First-principles data

[DFT (r2SCAN)] YSnRuO6 (P-31c, No. 163): magnetic moment = 0.00 μB/atom
[r2SCAN+rVV10] RhSiSb (P21): magnetic moment = 0.00 μB/atom
[DFT (r2SCAN)] Li2NiMo3N6 (P63/mcm, No. 193): magnetic moment = 0.00 μB/atom
[DFT (r2SCAN)] VPd6Te2 (I4mm, No. 107): magnetic moment = 0.00 μB/atom
[DFT (r2SCAN)] Mn2Fe3F15 (C2/c): magnetic moment = 0.00 μB/atom
[hybrid DFT (HSE06)] Pb2ScOsO6 (R3, No. 146) (remark: the magnetic order is undecided): magnetic moment = 0.00 μB/atom
[DFT (r2SCAN)] Cr5B2 (C2/c, No. 15): magnetic moment = 0.00 μB/atom
[r2SCAN+rVV10] Ag2MnV3S8 (P213, No. 198): magnetic moment = 0.57 μB/atom
[DFT (r2SCAN)] MgCu4Sb (F-43m, No. 216): magnetic moment = 0.00 μB/atom
[DFT (r2SCAN)] Rb2CaSc2Te5 (R3m, No. 160): magnetic moment = 0.00 μB/atom
[r2SCAN+rVV10] MgSnSiO5 (Pnnm): magnetic moment = 0.00 μB/atom
[r2SCAN+rVV10] lithium astatide (P63/mmc, No. 194): magnetic moment = 0.00 μB/atom
[r2SCAN+U] cobalt(III) oxide (C2/m, No. 12): magnetic moment = 0.00 μB/atom
[r2SCAN+rVV10] Cs6CdBr6Cl2 (Fm-3m, No. 225): magnetic moment = 0.00 μB/atom
[r2SCAN+rVV10] LaIrSi (P4/nmm, No. 129): magnetic moment = 0.00 μB/atom
[DFT (r2SCAN)] Mg2Os2O7 (I4122, No. 98): magnetic moment = 0.00 μB/atom
[r2SCANh] PbHg2O2 (R-3m, No. 166): magnetic moment = 0.00 μB/atom
[DFT (r2SCAN)] BaSrCu2S3 (C2, No. 5): magnetic moment = 0.00 μB/atom
[DFT (r2SCAN)] Nb5N2 (P21): magnetic moment = 0.00 μB/atom
[r2SCAN+U+rVV10] AlWO2Cl4 (C2/m): magnetic moment = 0.00 μB/atom
[r2SCAN+rVV10] CuMgMnPtSe4 (P-3m1, No. 164) (remark: the magnetic order is undecided): magnetic moment = 0.00 μB/atom
[DFT (r2SCAN)] Ti2CuSn (I4/mmm, No. 139): magnetic moment = 0.00 μB/atom
[r2SCAN+rVV10] NiMnS2 (P-3m1, No. 164): magnetic moment = 0.75 μB/atom
[DFT (r2SCAN)] indium vanadate (P21/m, No. 11): magnetic moment = 0.00 μB/atom